DFT results

Within r2SCAN, Pt<sub>2</sub>Pd<sub>2</sub>Ca<sub>2</sub>As<sub>3</sub> (I-4m2, #119) is found to have a Ca 3d contribution to N(E<sub>F</sub>) in states per eV per Ca atom of 0.18, a Pd 4d contribution to N(E<sub>F</sub>) in states per eV per Pd atom of 0.38, a Pt 5d contribution to N(E<sub>F</sub>) in states per eV per Pt atom of 0.30, an As 4s contribution to N(E<sub>F</sub>) in states per eV per As atom of 0.025 and an As 4p contribution to N(E<sub>F</sub>) in states per eV per As atom of 0.39. Within r2SCAN, CsCl-type CdEr is found to have a Drude plasma frequency of 4.68 eV, an rms electron group velocity at E<sub>F</sub> of 5.33 ×10⁵ m/s and a ρ<sub>0</sub> × λ of 12.3 ×10⁻¹⁶ Ω m². Within r2SCAN, La3Pd2Sn4 (C2/m) is found to have an E<sub>form</sub> of -0.90 eV per atom. Within r2SCAN+rVV10, HgAuBr4 (C2/c) is found to have a magnetic moment per atom of 0.00 μB per atom.